Computed values

θ-alumina (C2/m), vacancy-assisted diffusion of substitutional N on O sites, path: the lowest for long-range travel along one line, charge +1 by HSE (remark: not checked against measurements) -> diffusion barrier 3.01 eV
clean Ru(0001) vs. amorphous SiO2 with 4.1 OH/nm², initial uptake of bis(cyclopentadienyl)ruthenium after the inhibitor bis(dimethylamino)dimethylsilane (100 Pa; a full layer wherever it stays), precursor at 10 Pa by transition-state theory on rev-vdW-DF2//r²SCAN+rVV10 (no better than guessing on published processes) (remark: this method missed its lab check on sticking probabilities; first steps on ideal surfaces, not a film's selectivity; one patch of a glass that a learned potential made; the slab has a lower form; this approach missed its lab check on selectivity; uptake on Ru(0001) may be too high; uptake on SiO2 may be too high) -> log10 of the uptake rate ratio of Ru(0001) to SiO2 at 150 °C 14.1, log10 of the uptake rate ratio of Ru(0001) to SiO2 at 250 °C 11.2